Calculated properties

| crystal | space group | case | method | remark | result |
|---|---|---|---|---|---|
| reaction TiCp(NH)Cl3* → TiCpCl3* + NH* on N/Ti-terminated TiN(100) | - | - | harmonic transition-state theory on rev-vdW-DF2 | this method missed its lab check on barriers | log10(k1/s⁻¹), forward step, T = 200 °C -10.1; log10(k1/s⁻¹), forward step, T = 300 °C -5.8; log10(k1/s⁻¹), forward step, T = 400 °C -2.8; log10 of the backward rate constant in site⁻¹ s⁻¹ at 300 °C and unit coverages 7.1 |
| (0001)-oriented α-Al₂O₃ with its surface hydroxylated to 15.3 bridging OH per nm² | - | C atom (bonded to 3 H and O; one of 4 alike) of intact adsorbed Hf(OMe)4, 0.73 nm⁻² coverage | r2SCAN+rVV10 | - | shortest C–H bond length 1.09 angstrom; C-H bond length (max) 1.10 angstrom; bonded C–O distance 1.41 angstrom; vertical distance above the highest heavy atom of the adsorbate-free surface 3.4 angstrom |
| MnCl₂(101̄4) facet | - | reaction Mn* + 2 Cl* + Hacac(g) → Mn vacancy + MnCl(acac)(g) + HCl(g) at a top Mn atom (originally bonded to 5 Cl), 1.58 nm^2 surface supercell | HSE06-D3(BJ)//r2SCAN+rVV10 | r2SCAN+rVV10 missed its lab check on which materials etch | overall reaction energy per removed atom 2.88 eV |
| gas-phase ion-pair formation e⁻ + AlMe3(OMe2) → AlMe3⁻ + Me2O⁺ + e⁻ | - | - | PBE0-D3(BJ)//ωB97X-D3(BJ) | not checked against measurements | minimum energy thermochemically required for the reaction at 0 K 10.37 eV |
| H-terminated Si(111) | - | reaction SiHCl3(g) + H* → SiHCl2* + HCl(g) (exchange with a surface group; the two bonds swap partners) at a surface Si atom, slab area 1.15 nm² per cell | r2SCAN+rVV10 | its k-points omit Γ, so the gap may be too wide | pre-reaction HOMO level of the slab relative to E_vac -5.00 eV; slab LUMO energy relative to vacuum before the reaction step -3.74 eV; E_HOMO − E_vac of the slab after the reaction step with any gaseous product removed -5.26 eV |
| an isolated pair of neutral He and Cd atoms | - | lowest electronic state found, head-on collision, by centre-of-mass energy | scalar-relativistic r2SCAN | not checked against measurements | classical turning point at 1 eV 1.932 angstrom; classical turning point at 3 eV 1.548 angstrom; classical turning point at 10 eV 1.198 angstrom; classical turning point at 30 eV 0.924 angstrom; classical turning point at 100 eV 0.649 angstrom; classical turning point at 300 eV 0.4486 angstrom |
| pristine W(110) | - | reaction WCl5 → WCl4* + Cl* at a full inhibitor layer of (dimethylamino)trimethylsilane (bound by SiMe3(NMe2) → SiC5H14N* + ½ H2; 2.0 per nm²), simulation cell cross-section 1.48 nm² | optB88-vdW//r2SCAN+rVV10 | not checked against measurements; other bonds change too; the inhibitors move aside, over an unknown barrier | ΔE_rxn (separated reactants → adsorbed products) -4.63 eV |
| cyclo[CH(SiH3)CHCHCHCH] adsorbed on Ni/Si-terminated NiSi(111) | - | - | detailed balance with unit sticking on optB88-vdW//rev-vdW-DF2 | the same calculation in rev-vdW-DF2 missed its lab check on binding energies | log10 k_des (s⁻¹) at 200 °C 1.1; log10 k_des (s⁻¹) at 300 °C 4.3; log10 k_des (s⁻¹) at 400 °C 6.4 |
| amorphous InGaZnO_x (In/Ga/Zn molar ratio 1/2/1) | - | H atom (of a hydroxyl; nearest O at 0.964 and 2.61 Å; its O has Zn at 1.92 Å (which has 4 O), Zn at 1.99 Å (5 O)) at interstitial H (charge +1; as a hydroxyl; nearest metals Zn at 2.4 Å, Zn at 2.5 Å, Zn at 2.7 Å, Ga at 3.1 Å and Ga at 3.1 Å) | LAK on r2SCAN geometries | such values missed their lab check, which had only other elements; a learned potential made the glass | ²H QCC (C_Q) 0.311 MHz; η (EFG) 0.08 |
| hydroxylated (1̄11) surface of monoclinic HfO₂ with 2.3 terminal OH/nm² and 2.3 bridging OH/nm² | - | band of the bend of CH bonded to two C (mixed with the C-C stretch of CH bonded to two C; the highest in wavenumber of 9 such; one mode per cell) at the reacting site after the step OH* + aniline → NHPh* + H2O, supercell cross-section 1.3 nm² | r2SCAN+rVV10 | the product may have lower forms | relative contribution of the named vibration to the band 65 % |
| splitting of chemisorbed SiHBr into adsorbed SiBr and a hydrogen adatom on Si-terminated C54-type TiSi₂(111) | - | - | RPBE//rev-vdW-DF2 | - | Ea from the adsorbed reactant 0.69 eV |
| monoclinic ZrO₂ | P2₁/c | Ge_Zr-F_O complex, charge +1, on the O site with 3 Zr at 2.05 to 2.16 Å, atom: F with 2 Zr at 2.20 to 2.27 Å, 1 Ge at 2.39 Å and 5 O at 2.60 to 2.80 Å, part of the defect | PBEsol ΔSCF on r2SCAN geometries | such values missed their lab check, which had only other elements | F 1s core-level binding energy shift relative to substitutional F on the O site in charge state +1 -0.89 eV |
| bare AlN (101̄0) substrate | - | surface Al atom (bonded to 3 N, and to Cl of the adsorbate; level with the adsorbate-free surface's top heavy atom) beside reacted MoO2Cl2 (split into ClMoO2 (on Al and N) and Cl (on Al)), 1.08 nm⁻² coverage | r2SCAN on r2SCAN+rVV10 geometries | other products may be lower | net Bader charge of the aluminum atom in the ground state 2.40 e; Bader atomic charge q(Al) in the core-hole final state, hole charge counted 2.65 e |
| removal of one chlorine atom from an isolated InCl₂(NH₂) molecule to leave InCl(NH₂) | - | - | CCSD(T)//ωB97X-D3(BJ) | not checked against measurements | energy required to break the bond at T = 0 K 3.85 eV |
| bare MgO(100) | - | F atom (bonded to 4 Mg of the surface) of reacted F2 (split into 2 × F (on Mg)), coverage 0.71 per nm² | r2SCAN ΔSCF on r2SCAN+rVV10 geometries | its lab check passed, but had no case like this; other products may be lower | F 1s BE (vs. E_vac of the adsorbate-free surface, one-point calibration to experiment) 689.83 eV |
| gas-phase reaction e + Ge(OH)₃ → OH⁺ + Ge(OH)₂ + 2e | - | - | B2GP-PLYP-D3(BJ)//ωB97X-D3(BJ) | not checked against measurements | minimum energy thermochemically required for the reaction at 0 K 15.00 eV |